First-principles data

PET-OMat-S+D3(BJ) (machine-learned potential) gives HfZrS₃Se (Cm) a lowest optical phonon at the zone centre (negative if imaginary) of 60.88 cm⁻¹.